{"formula": "germanium disulfide-II(101) surface", "xc": "r2SCAN+rVV10", "surface energy [J/m²]": 0.69}